rhombohedral Na4O12I3Br (R3) by r2SCAN (remark: doubtful: it includes the strain energy of another functional's geometry) -> E_mix (ref. NaO3Br and NaO3I, both P213) 3.225 meV per atom